First-principles data

* L11 PtCu (space group R-3m), +2% biaxial strain in the (0001) plane: r²SCAN (remark: doubtful) average DOS within approximately ±0.2 eV of the Fermi level 0.429 states/eV per atom, energy relative to the unstrained structure 11.75 meV per atom
* CsCl-type AlRu, +1.5% shear strain between [110] and [001]: GGA-PBE average DOS within approximately ±0.2 eV of the Fermi level 0.812 states/eV per atom, average Fermi velocity 5.444 10⁵ m/s, intraband plasma frequency ω_p (isotropic average) 7.676 eV, direction-averaged resistivity scaling figure of merit (ρ_0λ) 5.644 10⁻¹⁶ Ω m², energy relative to the unstrained structure 1.198 meV per atom, shearing stress 1.891 GPa